Simulation summary

Mo2CoS4 [C2/m], (010) surface, 8.0 Å film by DFT (PBE) -> surface energy γ 0.85 J m⁻²
VTa2C3 [Immm], (010) surface plane, t_film = 4.4 Å by PET-OMAD-S (machine-learned potential) -> surface energy γ 1.65 J m⁻²
rock-salt PbSe [Fm-3m], (001) surface, 15.3 Å film by DFT (PBE) (remark: doubtful: it includes the strain energy of another functional's geometry) -> surface energy γ 0.18 J m⁻²
bcc elemental tantalum, (110) surface plane, t_film = 9.3 Å by DFT (PBE) (remark: doubtful: it includes the strain energy of another functional's geometry) -> surface energy γ 2.34 J m⁻²; vs lab value: Ta (bcc, Im-3m): mean surface energy 2.8 J/m²
Pb5S3SeTe [R3m], (11-20) surface, 6.4 Å film by DFT-LDA (remark: doubtful: it includes the strain energy of another functional's geometry) -> surface energy γ 0.56 J m⁻²
Ti2SiGe [C2/m], (010) surface, 5.5 Å film by DFT-LDA (remark: doubtful: it includes the strain energy of another functional's geometry) -> surface energy γ 2.09 J m⁻²
BeLiAs [P4/nmm], (001) surface plane, t_film = 18.2 Å by DFT-LDA -> surface energy γ 0.42 J m⁻²
cobalt metal [Fm-3m], (110) surface plane, t_film = 7.5 Å by PET-OMat-S (machine-learned potential) -> surface energy γ 2.50 J m⁻²; vs lab value: Co (Fm-3m): mean surface energy 1.95 J/m² (solid-vapour, near melting point)
GeSiO4 [Cmmm], (010) surface, 6.1 Å film by DFT-LDA (remark: doubtful: it includes the strain energy of another functional's geometry) -> surface energy γ 1.24 J m⁻²
B2AlN3 [I-4m2], (100) surface, 8.2 Å film by SCAN (remark: doubtful: it includes the strain energy of another functional's geometry) -> surface energy γ 2.19 J m⁻²
monoclinic nickel tungsten oxide, (001) surface plane, t_film = 4.9 Å by PBEsol+U (remark: not the ground state; doubtful: it includes the strain energy of another functional's geometry) -> surface energy γ 1.36 J m⁻²
lutecium [P63/mmc], (11-20) surface plane, t_film = 5.3 Å by DFT (PBE) -> surface energy γ 1.12 J m⁻²
FeSbAs [Pmn21], (100) surface, 7.5 Å film by DFT (PBEsol) (remark: doubtful) -> surface energy γ 1.38 J m⁻²
HgMg3S2Te2 [P3m1], (11-20) surface, 4.3 Å film by DFT (PBEsol) -> surface energy γ 0.28 J m⁻²
InBP2 [R3m], (11-20) surface plane, t_film = 3.7 Å by DFT (PBE) -> surface energy γ 0.10 J m⁻²
C40 niobium disilicide [P6222], (0001) surface plane, t_film = 8.8 Å by PET-MAD-S 1.6 (machine-learned potential) -> surface energy γ 2.25 J m⁻²